Calculated properties

| compound | symmetry | theory | shear modulus [GPa] | Young's modulus [GPa] |
|---|---|---|---|---|
| scandium cobalt germanide (Sc4Co7Ge6) | Im-3m, cubic | r2SCAN+rVV10 | 105 | 255 |
| Ge4SiTe6 | Cc, monoclinic | r2SCAN+rVV10 | 5 | 13 |
| K2VS2F | P-3m1, trigonal | r²SCAN | 29 | 74 |
| Ba3Ta2O8 | R-3m | r²SCAN | 28 | 74 |